Simulation summary

HISS run on CaScTiPt2 [I-4m2, #119], (100) slab, 8.7-Å-thick slab (remark: doubtful: it includes the strain energy of another functional's geometry) finished: γ_surf = 1.36 J/m2
DFT-PBEsol run on MnPdP [P4/nmm, #129], (100) slab, 7.3-Å-thick slab finished: spin polarisation in the vicinity of the Fermi level = -6.76 %, maximum local spin moment = 2.828 Bohr magnetons
rev-vdW-DF2 run on BiBr3 [P21/c, #14], atomically thin sheet, number of layers: 1 finished: electron affinity = 4.41 eV
DFT-PBEsol run on Ta2WMo2Si3 [C2/c, #15], neutral antisite Mo on the Si sublattice (Mo_Si) (next to 4 Mo, 2 Si and 4 Ta), calculated in a cell of 32 atoms finished: near-Fermi-level density of states (DOS, window half-width ≈ 0.4 eV) = 0.572 states/eV per atom
vdW-DF-C09 run on PtPdTe3Se, neutral Se vacancy defect (Vac_Se) in a sheet, 24 atoms per supercell, pure elements as reference (remark: doubtful) finished: defect formation enthalpy ΔHf = 0.88 eV
DFT-HSE06 run on V4Ru4Ni5 [I4/m, #87], (100) slab, 9.2-Å-thick slab (remark: doubtful: it includes the strain energy of another functional's geometry) finished: γ_surf = 2.98 J/m2
DFT-r2SCAN run on BaZrGeO5 [C2/c, #15], Sb substituting for Ge (Sb_Ge), 1 out of 4 finished: substitution energy E_sub = 2.81 eV
DFT-HSE06 run on alpha-La2W2O9, Cd substituting for La (Cd_La) (site 2 of 2), 1 out of 4 finished: computed widest band gap in the vicinity of the Fermi level = 2.227 eV, computed highest occupied to lowest unoccupied eigenvalue gap = 2.081 eV, total spin magnetic moment of the cell = 1 Bohr magnetons, maximum local spin moment = 0.483 Bohr magnetons
DFT-r2SCAN run on Mg2Pt3Pd8 [P-1, #2] finished: lattice constant a = 4.775 Å, cell parameter along the b axis = 6.240 Å, c lattice constant = 7.316 Å
DFT-PBEsol run on full-Heusler Co2FeAl, Sb substituting for Fe (Sb_Fe), 1 out of 8 (remark: doubtful) finished: near-Fermi-level density of states (DOS, window half-width ≈ 0.4 eV) = 0.487 states/eV per atom, spin polarisation in the vicinity of the Fermi level = -9.94 %
BEEF-vdW run on ScNi, (110) surface slab, ~9 Å thick, outermost Ni replaced by Pd finished: computed band gap Eg = 0.00 eV
DFT-HSE06 run on ordered Ga0.75Al0.25P [P3m1, #156] finished: computed widest band gap in the vicinity of the Fermi level = 2.141 eV, computed highest occupied to lowest unoccupied eigenvalue gap = 2.141 eV